First-principles data

Task: estimate the r2SCAN+rVV10 result for Ca3Mn3SnGe2 (space group Cmme).
Answer: net spin moment 0.00 μ_B/atom